First-principles data

According to WC, Mo₂Si (I4/mmm) has a DOS within ~0.2 eV of EF of 0.628 states/eV per atom and a mean carrier speed at the Fermi energy of 4.247 10⁵ m/s.

At the PET-OMAD-S (machine-learned potential) level, Sr₃AuN (Pm3̄m) (remark: without LO-TO splitting) shows a top zone-centre optical mode of 225 cm-1.

At the r2SCAN level, PtNiGe₂ (Pmc2₁) shows an atomic volume of 14.9 Å^3/atom.

At the HSE06 level, NaAg₂InCl₆ (R3) (remark: without LO-TO splitting) shows a top zone-centre optical mode of 272 cm-1.